Computed values

Compound	Symmetry	Method	Volume [Å³/atom]
InSnBr₃	No. 161	r2SCAN	37.6
Sc2HfN	Immm	r²SCAN+rVV10	17.9
MgAg6Zn6	R-3	r2SCAN	15.9
Bi₂O₂Te	No. 139	PBEsol	19.9